DFT results

Calculations on KFe2IO6 in R3 with r²SCAN (remark: doubtful) yield a hole eff. mass (directional harmonic avg.) of 3.276 mₑ.